Simulation summary

With binary-encounter-Bethe (BEB) theory on Hartree-Fock orbitals with an ωB97M-V threshold, we obtain for gaseous MgFCl (name: chlorofluoromagnesium) (remark: not checked against measurements) a kiz (Maxwellian, Te = 2 eV) of 1e-16 m³/s, a kiz (Maxwellian, Te = 3 eV) of 1.1e-15 m³/s, a kiz (Maxwellian, Te = 5 eV) of 7.9e-15 m³/s and a kiz (Maxwellian, Te = 10 eV) of 4.4e-14 m³/s.

Calculations on gaseous SnF2(NH2) (name: amidodifluorotin) with binary-encounter-Bethe (BEB) theory on Hartree-Fock orbitals with an ωB97M-V threshold (remark: not checked against measurements) yield a kiz (Maxwellian, Te = 2 eV) of 1.1e-16 m³/s, a kiz (Maxwellian, Te = 3 eV) of 9.4e-16 m³/s, a kiz (Maxwellian, Te = 5 eV) of 6.8e-15 m³/s and a kiz (Maxwellian, Te = 10 eV) of 4.1e-14 m³/s.

Calculations on gaseous Mo(N2) (name: (dinitrogen)molybdenum) with binary-encounter-Bethe (BEB) theory on Hartree-Fock orbitals with an ωB97M-V threshold (remark: not checked against measurements; Hartree-Fock's electronic state may differ from DFT's) yield a kiz (Maxwellian, Te = 2 eV) of 1.3e-15 m³/s, a kiz (Maxwellian, Te = 3 eV) of 6e-15 m³/s, a kiz (Maxwellian, Te = 5 eV) of 2.4e-14 m³/s and a kiz (Maxwellian, Te = 10 eV) of 8.6e-14 m³/s.

With binary-encounter-Bethe (BEB) theory on Hartree-Fock orbitals with an ωB97M-V threshold, we obtain for gaseous WO(NMe2) (name: (dimethylamido)oxotungsten) (remark: not checked against measurements; Hartree-Fock's electronic state may differ from DFT's) a kiz (Maxwellian, Te = 2 eV) of 6.4e-16 m³/s, a kiz (Maxwellian, Te = 3 eV) of 3.8e-15 m³/s, a kiz (Maxwellian, Te = 5 eV) of 2.1e-14 m³/s and a kiz (Maxwellian, Te = 10 eV) of 9.7e-14 m³/s.

Calculations on gaseous AlMe2(O2CH) (name: (formato)dimethylaluminium) with binary-encounter-Bethe (BEB) theory on Hartree-Fock orbitals with an ωB97M-V threshold (remark: not checked against measurements) yield a kiz (Maxwellian, Te = 2 eV) of 2e-16 m³/s, a kiz (Maxwellian, Te = 3 eV) of 1.9e-15 m³/s, a kiz (Maxwellian, Te = 5 eV) of 1.4e-14 m³/s and a kiz (Maxwellian, Te = 10 eV) of 7.9e-14 m³/s.

Calculations on gaseous AuF2 (name: gold difluoride) with binary-encounter-Bethe (BEB) theory on Hartree-Fock orbitals with an ωB97M-V threshold (remark: not checked against measurements; its ionization threshold is unsure; Hartree-Fock's electronic state may differ from DFT's) yield a kiz (Maxwellian, Te = 2 eV) of 2.6e-17 m³/s, a kiz (Maxwellian, Te = 3 eV) of 3.8e-16 m³/s, a kiz (Maxwellian, Te = 5 eV) of 4e-15 m³/s and a kiz (Maxwellian, Te = 10 eV) of 3e-14 m³/s.

With binary-encounter-Bethe (BEB) theory on Hartree-Fock orbitals with an ωB97M-V threshold, we obtain for gaseous RuO2Br2 (name: dibromodioxoruthenium) (remark: not checked against measurements; its ionization threshold is unsure; Hartree-Fock's electronic state may differ from DFT's) a kiz (Maxwellian, Te = 2 eV) of 2.5e-16 m³/s, a kiz (Maxwellian, Te = 3 eV) of 2.3e-15 m³/s, a kiz (Maxwellian, Te = 5 eV) of 1.6e-14 m³/s and a kiz (Maxwellian, Te = 10 eV) of 8.8e-14 m³/s.

With binary-encounter-Bethe (BEB) theory on Hartree-Fock orbitals with an ωB97M-V threshold, we obtain for gaseous GaBr3(NHMe2) (name: tribromo(dimethylamine)gallium) (remark: not checked against measurements) a kiz (Maxwellian, Te = 2 eV) of 5.7e-16 m³/s, a kiz (Maxwellian, Te = 3 eV) of 4.9e-15 m³/s, a kiz (Maxwellian, Te = 5 eV) of 3.2e-14 m³/s and a kiz (Maxwellian, Te = 10 eV) of 1.6e-13 m³/s.

With binary-encounter-Bethe (BEB) theory on Hartree-Fock orbitals with an ωB97M-V threshold, we obtain for gaseous SnF2(NH2)2 (name: diamidodifluorotin) (remark: not checked against measurements) a kiz (Maxwellian, Te = 2 eV) of 9.4e-17 m³/s, a kiz (Maxwellian, Te = 3 eV) of 9.6e-16 m³/s, a kiz (Maxwellian, Te = 5 eV) of 7.8e-15 m³/s and a kiz (Maxwellian, Te = 10 eV) of 5e-14 m³/s.

With binary-encounter-Bethe (BEB) theory on Hartree-Fock orbitals with an ωB97M-V threshold, we obtain for gaseous HfF2 (name: hafnium difluoride) (remark: not checked against measurements; Hartree-Fock's electronic state may differ from DFT's; the spin-orbit correction may lower a closed shell slightly too much) a kiz (Maxwellian, Te = 2 eV) of 6.2e-16 m³/s, a kiz (Maxwellian, Te = 3 eV) of 3.2e-15 m³/s, a kiz (Maxwellian, Te = 5 eV) of 1.4e-14 m³/s and a kiz (Maxwellian, Te = 10 eV) of 5.2e-14 m³/s.

Calculations on gaseous [AlMe2(OiPr)]2 (name: isopropoxodimethylaluminium dimer) with binary-encounter-Bethe (BEB) theory on Hartree-Fock orbitals with an ωB97M-V threshold (remark: not checked against measurements) yield a kiz (Maxwellian, Te = 2 eV) of 5.9e-16 m³/s, a kiz (Maxwellian, Te = 3 eV) of 5.3e-15 m³/s, a kiz (Maxwellian, Te = 5 eV) of 3.9e-14 m³/s and a kiz (Maxwellian, Te = 10 eV) of 2.2e-13 m³/s.

With binary-encounter-Bethe (BEB) theory on Hartree-Fock orbitals with an ωB97M-V threshold, we obtain for gaseous SeBr4 (name: selenium tetrabromide) (remark: not checked against measurements) a kiz (Maxwellian, Te = 2 eV) of 6.4e-16 m³/s, a kiz (Maxwellian, Te = 3 eV) of 5.1e-15 m³/s, a kiz (Maxwellian, Te = 5 eV) of 3.2e-14 m³/s and a kiz (Maxwellian, Te = 10 eV) of 1.5e-13 m³/s.

Calculations on gaseous WCl5(OH2) (name: aquapentachlorotungsten) with binary-encounter-Bethe (BEB) theory on Hartree-Fock orbitals with an ωB97M-V threshold (remark: not checked against measurements; its ionization threshold is unsure; Hartree-Fock's electronic state may differ from DFT's) yield a kiz (Maxwellian, Te = 2 eV) of 3.5e-16 m³/s, a kiz (Maxwellian, Te = 3 eV) of 3.3e-15 m³/s, a kiz (Maxwellian, Te = 5 eV) of 2.5e-14 m³/s and a kiz (Maxwellian, Te = 10 eV) of 1.4e-13 m³/s.

With binary-encounter-Bethe (BEB) theory on Hartree-Fock orbitals with an ωB97M-V threshold, we obtain for gaseous Al(AsH3) (name: (arsine)aluminium) (remark: not checked against measurements) a kiz (Maxwellian, Te = 2 eV) of 4e-15 m³/s, a kiz (Maxwellian, Te = 3 eV) of 1.4e-14 m³/s, a kiz (Maxwellian, Te = 5 eV) of 4.5e-14 m³/s and a kiz (Maxwellian, Te = 10 eV) of 1.3e-13 m³/s.

Calculations on gaseous AuCl (name: gold monochloride) with binary-encounter-Bethe (BEB) theory on Hartree-Fock orbitals with an ωB97M-V threshold (remark: not checked against measurements; its ionization threshold is unsure; Hartree-Fock's electronic state may differ from DFT's) yield a kiz (Maxwellian, Te = 2 eV) of 3e-16 m³/s, a kiz (Maxwellian, Te = 3 eV) of 2.4e-15 m³/s, a kiz (Maxwellian, Te = 5 eV) of 1.5e-14 m³/s and a kiz (Maxwellian, Te = 10 eV) of 7.2e-14 m³/s.

With binary-encounter-Bethe (BEB) theory on Hartree-Fock orbitals with an ωB97M-V threshold, we obtain for gaseous Bi(NMe2)2 (name: bis(dimethylamido)bismuth) (remark: not checked against measurements) a kiz (Maxwellian, Te = 2 eV) of 1.3e-15 m³/s, a kiz (Maxwellian, Te = 3 eV) of 7e-15 m³/s, a kiz (Maxwellian, Te = 5 eV) of 3.5e-14 m³/s and a kiz (Maxwellian, Te = 10 eV) of 1.5e-13 m³/s.

With binary-encounter-Bethe (BEB) theory on Hartree-Fock orbitals with an ωB97M-V threshold, we obtain for gaseous Sc(SiMe3)Cl2 (name: dichloro(trimethylsilyl)scandium) (remark: not checked against measurements; Hartree-Fock's electronic state may differ from DFT's) a kiz (Maxwellian, Te = 2 eV) of 6.7e-16 m³/s, a kiz (Maxwellian, Te = 3 eV) of 4.9e-15 m³/s, a kiz (Maxwellian, Te = 5 eV) of 3.1e-14 m³/s and a kiz (Maxwellian, Te = 10 eV) of 1.6e-13 m³/s.

With binary-encounter-Bethe (BEB) theory on Hartree-Fock orbitals with an ωB97M-V threshold, we obtain for gaseous CBrI (name: bromoiodomethylene) (remark: not checked against measurements) a kiz (Maxwellian, Te = 2 eV) of 4.7e-16 m³/s, a kiz (Maxwellian, Te = 3 eV) of 3.5e-15 m³/s, a kiz (Maxwellian, Te = 5 eV) of 2e-14 m³/s and a kiz (Maxwellian, Te = 10 eV) of 9e-14 m³/s.

Calculations on gaseous ZrO2 (name: zirconium dioxide) with binary-encounter-Bethe (BEB) theory on Hartree-Fock orbitals with an ωB97M-V threshold (remark: not checked against measurements; Hartree-Fock's electronic state may differ from DFT's) yield a kiz (Maxwellian, Te = 2 eV) of 2.6e-16 m³/s, a kiz (Maxwellian, Te = 3 eV) of 2e-15 m³/s, a kiz (Maxwellian, Te = 5 eV) of 1.2e-14 m³/s and a kiz (Maxwellian, Te = 10 eV) of 5.8e-14 m³/s.

With binary-encounter-Bethe (BEB) theory on Hartree-Fock orbitals with an ωB97M-V threshold, we obtain for gaseous SiCpMe3 (name: (cyclopentadienyl)trimethylsilane) (remark: not checked against measurements) a kiz (Maxwellian, Te = 2 eV) of 7.2e-16 m³/s, a kiz (Maxwellian, Te = 3 eV) of 5e-15 m³/s, a kiz (Maxwellian, Te = 5 eV) of 3.1e-14 m³/s and a kiz (Maxwellian, Te = 10 eV) of 1.6e-13 m³/s.

With binary-encounter-Bethe (BEB) theory on Hartree-Fock orbitals with an ωB97M-V threshold, we obtain for gaseous AuBr (name: gold monobromide) (remark: not checked against measurements; its ionization threshold is unsure; Hartree-Fock's electronic state may differ from DFT's) a kiz (Maxwellian, Te = 2 eV) of 4.4e-16 m³/s, a kiz (Maxwellian, Te = 3 eV) of 3.2e-15 m³/s, a kiz (Maxwellian, Te = 5 eV) of 1.8e-14 m³/s and a kiz (Maxwellian, Te = 10 eV) of 8.3e-14 m³/s.

Calculations on gaseous SbOCl3 (name: trichlorooxoantimony) with binary-encounter-Bethe (BEB) theory on Hartree-Fock orbitals with an ωB97M-V threshold (remark: not checked against measurements) yield a kiz (Maxwellian, Te = 2 eV) of 1.7e-16 m³/s, a kiz (Maxwellian, Te = 3 eV) of 1.8e-15 m³/s, a kiz (Maxwellian, Te = 5 eV) of 1.4e-14 m³/s and a kiz (Maxwellian, Te = 10 eV) of 8.5e-14 m³/s.

Calculations on gaseous MoMeF (name: fluoro(methyl)molybdenum) with binary-encounter-Bethe (BEB) theory on Hartree-Fock orbitals with an ωB97M-V threshold (remark: not checked against measurements; Hartree-Fock's electronic state may differ from DFT's) yield a kiz (Maxwellian, Te = 2 eV) of 3.6e-16 m³/s, a kiz (Maxwellian, Te = 3 eV) of 2.4e-15 m³/s, a kiz (Maxwellian, Te = 5 eV) of 1.3e-14 m³/s and a kiz (Maxwellian, Te = 10 eV) of 6.4e-14 m³/s.

With binary-encounter-Bethe (BEB) theory on Hartree-Fock orbitals with an ωB97M-V threshold, we obtain for gaseous BO (name: boron monoxide) (remark: not checked against measurements) a kiz (Maxwellian, Te = 2 eV) of 2.2e-17 m³/s, a kiz (Maxwellian, Te = 3 eV) of 2.9e-16 m³/s, a kiz (Maxwellian, Te = 5 eV) of 2.6e-15 m³/s and a kiz (Maxwellian, Te = 10 eV) of 1.7e-14 m³/s.